We ran GGA-PBEsol on HfSi₃C₂Ge₂ in R3m and found that its E_f is 0.10 eV per atom.